Calculated properties

Co₂Zr₂TaN₅ (Pc); r²SCAN; largest atom-resolved magnetic moment 2.00 Bohr magnetons; magnetization 0.00 T; energetic preference for ferromagnetism over the lowest-lying alternative ordering -122 meV per magnetic atom
CuSnO₃ (Ibca); r²SCANh; largest atom-resolved magnetic moment 0.74 Bohr magnetons; magnetization 0.00 T; energetic preference for ferromagnetism over the lowest-lying alternative ordering -4 meV per magnetic atom
Sr2MnOS3 (P1); r²SCAN; calculated density 3.69 g/cc; decomposition energy (negative if stable) 90 meV/atom; E_coh per atom 4.63 eV atom⁻¹
BiNiO2F (Cm); HSE06+D3; volume 13 A^3/atom
FeScGaAlN4 (I4/mmm); r²SCAN; calculated density 5.40 g/cc; decomposition energy (negative if stable) 330 meV/atom; E_coh per atom 5.11 eV atom⁻¹
Mg₃VNiCu (F4̄3m), j: 0.32, double counting: fixed, bands: r2scan, kelvin: 600; r²SCAN+DMFT at 600 K with J = 0.32 eV and a fixed double counting, paramagnetic; DMFT bandgap Eg in the PM phase 0.0 eV; m*/m_DFT from DMFT 1.32; electronic specific heat coefficient γ per formula unit from dynamical mean-field theory 11.2 mJ/(mol K²); maximum single-axis long-lived local moment of the paramagnetic phase from DMFT 0.45 Bohr magnetons; largest DMFT instantaneous on-site magnetic moment (z component) 1.80 Bohr magnetons
RbCd₂MnO₄(OH)₄ (P1̄); r²SCAN; formation enthalpy -1.3 eV atom⁻¹
Y3NiHfN5 (P-1); r²SCAN; magnetization M 0.0 μB/atom
Sc2WOs4IrB2 (P4/mbm); r²SCAN; volume 14 A^3/atom
Ag₄CdFe₂SnO₈ (P2/c); r²SCAN; calculated density 6.89 g/cc; decomposition energy (negative if stable) 23 meV/atom; E_coh per atom 4.07 eV atom⁻¹
Mn₃N (Amm2); r²SCAN; largest atom-resolved magnetic moment 3.86 Bohr magnetons; magnetization 0.00 T; absolute spin polarisation at the Fermi level 0.00 %
MgNiFe₂O₆ (P3̄m1); r²SCAN+U; calculated density 4.73 g/cc
AgNi₃Fe₂O₄(BO₃)₂ (P2₁/c), (101) face; r²SCAN+U; IP 6.2 eV
BaNi₄O₈ (R3̄m); r²SCAN+U; E(lowest collinear) − E(spin spiral) 0.0 meV per magnetic atom; relative reduction in the energy cost of a spin twist due to competing magnetic couplings 0.00 %; canting angle from collinear alignment of the spin spiral's closest spins that rotate relative to each other 0.00 deg; twist rate of the spin spiral 0 ° per nm
KBa₅Fe₇O₁₆ (I4̄); r²SCAN+U; B0 68 GPa
FeSe2 (Pa-3); r²SCAN+rVV10; magnetization M 0.0 μB/atom
Ti₂MnNiSi₂ (P2₁/m); r²SCAN+rVV10; volume 13 A^3/atom
Hf₂TiVAs₂ (P4̄m2); r²SCAN; volume 17 A^3/atom
Fe₃GaAl (R3̄m); r²SCAN; E(lowest collinear) − E(spin spiral) 0.0 meV per magnetic atom; canting angle from collinear alignment of the spin spiral's closest spins that rotate relative to each other 0.00 deg; twist rate of the spin spiral 0 ° per nm
Ti₂GeTc₃O₁₂ (I4₁md); r²SCAN+U; shear elastic modulus 106 GPa; Young modulus 277 GPa
Ba₂Fe₃PdGe₄ (P4₂/mcm); r²SCAN; B0 51 GPa
Ba2BiCoO5 (P21/c); r²SCAN+U; formation enthalpy -2.1 eV atom⁻¹
Ba2Rh5B4 (Fmmm); r²SCAN; shear elastic modulus 77 GPa; Young modulus 196 GPa
Sr₃MnO₅ (P4cc); r²SCAN+U; calculated density 4.78 g/cc; decomposition energy (negative if stable) 165 meV/atom